Task: estimate the HSE06 hybrid DFT result for a neutral missing Zr atom (v(Zr)) (site 3 of 3) in orthorhombic Zr-Ru-Al compound Zr5Ru6Al (Immm) (24-atom simulation cell, with respect to the elemental phases) (remark: doubtful: it includes the strain energy of another functional's geometry).
Answer: E_form 5.66 eV

Task: estimate the AM05 result for monoclinic calcium ruthenium lead oxide CaRuPb2O6 (P21/c).
Answer: density of states within about 0.4 eV of the Fermi energy 0.425 states/eV per atom, spin polarization near the Fermi level 8.06 % and maximum local spin moment 0.836 μB

Q: What does AM05 give for monoclinic Cd1 Hg4 Se2 Te4 Zn1 (C2)?
A: The electron effective mass is 0.29 m₀.

Q: What does r2SCAN meta-GGA give for tetragonal Au1 Ba2 F2 Te2 (P-4m2)?
A: The density of states within about 0.4 eV of the Fermi energy is 0.420 states/eV per atom.

Q: What does DFT (PBEsol) give for rhombohedral chromium aluminum carbide Cr2AlC (R3m)?
A: The V/N is 10.8 A^3/atom.

Task: estimate the DFT (PBEsol) result for the (001) surface of orthorhombic Mg1 O5 Si2 (Cmcm) (14.4 Å slab).
Answer: surface energy per unit area 1.03 J/m2

Task: estimate the AM05 result for a neutral missing Au atom (v(Au)) (site 4 of 5) in tetragonal Au-Ag-Zn compound Au12AgZn3 (P4/mmm) (32-atom simulation cell, with respect to the elemental phases) (remark: doubtful: it includes the strain energy of another functional's geometry).
Answer: E_form 1.20 eV

Q: What does SevenNet-l3i5 (machine-learned potential) give for the (001) surface of TaW5Mo6 (Immm) (6.7 Å film)?
A: The surface energy per unit area is 2.82 J/m2.

Q: What does MS0 give for a neutral missing O atom (v(O)) (next to 1 In and 1 Ti) in trigonal barium titanium indium oxide Ba3Ti2InO9 (P-3m1) (30-atom simulation cell, with respect to the elemental phases) (remark: doubtful: it includes the strain energy of another functional's geometry)?
A: The E_form is 0.32 eV.

Q: What does r2SCAN meta-GGA give for a Mn-on-Ni substitution (Mn(Ni)) in tetragonal Sc-Ni-Ga compound Sc3Ni2Ga (P4/mmm) (1/8 substitution)?
A: The density of states within about 0.4 eV of the Fermi energy is 0.603 states/eV per atom.

Task: estimate the vdW-DF3-opt1 result for the (10-10) surface of hexagonal hafnium copper telluride Hf6CuTe2 (P-62m) (13.0 Å slab).
Answer: density of states within about 0.2 eV of the Fermi energy 1.063 states/eV per atom

Task: estimate the PET-OMAD-S (machine-learned potential) result for monoclinic Ga1 Mg4 Si1 Sn2 Sr4 (Pm).
Answer: S-wave velocity of the polycrystalline material 2.454 km/s and Debye temperature ΘD from the average sound velocity 267.3 K

Task: estimate the DFT (PBEsol) result for an Y-on-Sc substitution (Y(Sc)) in monoclinic scandium indium gallium nitride ScInGaN3 (Cc) (1/6 substitution).
Answer: computed maximum bandgap in the neighbourhood of the Fermi energy 1.980 eV and computed HOMO-LUMO energy gap ΔEHL 1.980 eV

Task: estimate the HSE06 hybrid DFT result for the (100) surface of tetragonal hafnium vanadium nitride Hf4VN4 (I4/m) (13.8 Å slab).
Answer: density of states within about 0.2 eV of the Fermi energy 0.285 states/eV per atom

Task: estimate the vdW-DF2 result for a Co-on-Mo substitution (Co(Mo)) in CuMoO4-III (P-1) (1/4 substitution) (remark: not the ground state; doubtful: it includes the strain energy of another functional's geometry).
Answer: substitution energy E_sub 6.30 eV

Q: What does HSE06 hybrid DFT give for the (11-20) surface of rhombohedral P4 Sb1 Y5 (R-3m) (8.0 Å slab) (remark: doubtful)?
A: The computed energy band gap is 0.31 eV.

Task: estimate the HSE06 hybrid DFT result for the (110) surface of cubic Mg-Sc-Pt-Au compound MgScPtAu (F-43m) (9.2 Å slab).
Answer: density of states within about 0.2 eV of the Fermi energy 0.532 states/eV per atom

Q: What does DFT-LDA give for the (100) surface of tetragonal Cl1 K1 Mo1 O5 P1 (P4/nmm) (12.9 Å slab)?
A: The E_vac − E_CBM is 4.90 eV.

Q: What does r2SCAN meta-GGA give for tetragonal V-Fe-Ir compound V4Fe4Ir5 (I4/m)?
A: The V/N is 12.7 A^3/atom.

Task: estimate the r2SCAN+D3(BJ) result for the (100) surface of NaLaTiO4 (P4/nmm) (3.7 Å film).
Answer: E_vac − E_CBM 1.88 eV

Q: What does HSE06 hybrid DFT give for Cl substituting for O (5-fold site) in Sr2MgTeO6 (C2/m) (1 in 24)?
A: The unit-cell parameter a is 9.968 Å, the lattice parameter b is 5.618 Å, the unit-cell parameter c is 5.657 Å, the average distance from the dopant site to its 2 nearest neighbors is 2.423 Å and the relative change in mean atomic volume is 5.363 %.

Q: What does SOGGA give for the (100) surface of tetragonal V-Rh-Ga compound VRh2Ga (I4/mmm) (3.9 Å slab)?
A: The work function is 4.58 eV.

Task: estimate the HSE06 hybrid DFT result for the (100) surface of tetragonal lanthanum nickel copper silicide LaNiCuSi2 (I-4m2) (6.1 Å slab) (remark: doubtful: it includes the strain energy of another functional's geometry).
Answer: surface energy per unit area 1.58 J/m2

Q: What does SevenNet-0 (machine-learned potential) give for a neutral missing Au atom (v(Au)) (site 1 of 5) in triclinic Mg-Au compound Mg2Au9 (P-1) (Mg-rich environment, 33 atoms per supercell)?
A: The E_form is 0.13 eV.